Computed values

Q: What does HSE06 give for a Hf atom (bonded to 5 O at 1.90 to 2.17 Å; 3.1 Å from the defect's centre; 2.3 Å into the amorphous HfO2 from the interface) at an O vacancy with 2 La in place of 2 Hf beside it (charge 0; 1.6 Å into the amorphous HfO2 from the interface) in a stack of a-HfO2 on a-In2O3 (remark: one small model of the interface; includes a wider rearrangement of the stack)?
A: The q_Hf (IAO, ground state) is 1.56 e.

Task: estimate the HSE06 result for a Hf atom (bonded to 7 O at 2.03 to 2.57 Å; 3.7 Å from the defect's centre; 1.0 Å into the orthorhombic Hf0.5Zr0.5O2 from the interface) at an O vacancy with added 2 H (charge +4; 0.7 Å into the amorphous SiO2 from the interface) in a stack of o-Hf0.5Zr0.5O2(100) on a-SiO2 (remark: one small model of the interface; the alloy is an ordered stand-in; the passivant doesn't stay bonded at the defect).
Answer: q_Hf (IAO, ground state) 1.65 e